Crystal  Space group  Case  Method  Remark  Result
beta-Cr2N  -  under biaxial strain of +1.5% in the (0001) plane  DFT (LDA)  -  DOS near EF (about ±0.2 eV) 0.994 states/eV per atom
TiNbSi2  Cmmm  under biaxial strain of -1.2% in the (001) plane  DFT-PBE  -  volume 15.2 Å³/atom
Ga3PAs2  P3m1  -  PET-MAD-S 1.6+D3(BJ) (machine-learned potential)  -  G_Hill 43.72 GPa; Hill-averaged Young's modulus 108.6 GPa; second-order elastic constant C11 136.8 GPa; second-order elastic constant C12 41.05 GPa; second-order elastic constant C13 32.34 GPa; second-order elastic constant C33 146.6 GPa
SnPt2S6  P-31m  under biaxial strain of +1% in the (0001) plane  HSE06@PBE  -  calculated band gap 1.32 eV
InAl2N3  P3m1  under biaxial strain of -3% in the (0001) plane  DFT-PBEsol  -  E_strain 27.28 meV atom⁻¹; mean in-plane stress σ∥ (positive = tensile) -12.47 GPa
La2TiScO6  P4/mmm  -  WC  -  DOS near EF (about ±0.2 eV) 0.382 states/eV per atom
NaLuTi2O6  Amm2  at 2.5 gigapascals  AM05  -  mh* (harmonic average over directions) 1.479 m₀
ordered ReSe0.5Te1.5  P2_1/m  -  optB88-vdW  -  formation energy 0.04 eV/atom
Sn2SbVO6  Pmm2  -  DFT-PBEsol  -  DOS near EF (about ±0.2 eV) 0.239 states/eV per atom; spin polarization P close to the Fermi level 56.91 %; maximum atom-resolved spin moment 0.718 μ_B
ZrSi2O6  C222  under biaxial strain of +4.5% in the (001) plane  DFT-PBE  doubtful  mh* (harmonic average over directions) 2.232 m₀; E_strain 21.03 meV atom⁻¹
4H-GeC  -  -  PET-MAD-S 1.6 (machine-learned potential)  -  volume 11.9 Å³/atom
Pb2Si6CGe7  P3m1  at 1 gigapascals  MACE-MPA-0 (machine-learned potential)  -  volume 22.1 Å³/atom